Calculated properties

formula  symmetry  case  theory  compression modulus [GPa]  experiment
Ca3AsClBr2  P4/mmm  -  r2SCAN  39  -
B2Al3P5  R3m  -  PET-OMat-S (machine-learned potential)  100  -
PbTiAs2O8  C2/m  -  MACE-MPA-0 (machine-learned potential)  52  -
V3W2  C2/m  -  PET-OMat-S (machine-learned potential)  219  -
In2BiTe  R-3m  -  LDA  55  -
Pd3InSn2Sb6  R-3  -  MACE-MPA-0 (machine-learned potential)  66  -
IrTeF  P3m1  -  r²SCAN+D3(BJ)  62  -
InSb  P63/mmc  on the lattice of InAs  SevenNet-l3i5 (machine-learned potential)  117  unstrained InSb (phase not stated): bulk modulus = 46.9 GPa (298 K, cubic, from single-crystal elastic constants)
MoPd5  Cmmm  -  MACE-MPA-0 (machine-learned potential)  184  -
SrNb2O5  Cmmm  -  r2SCAN  203  -
Hf3SSe5  P31m  -  MACE-MPA-0+D3(BJ) (machine-learned potential)  36  -
CuAl2O4  P-42m  -  PBEsol  115  -
Ca2NiO3F  P4/nmm  -  PET-OMat-S (machine-learned potential)  103  -
CaLaZn  I4mm  -  SevenNet-l3i5 (machine-learned potential)  22  -
Sr2PtZn  R3m  -  PET-MAD-S 1.6 (machine-learned potential)  34  -
CoPdN3  R3c  -  PET-OMAD-S (machine-learned potential)  249  -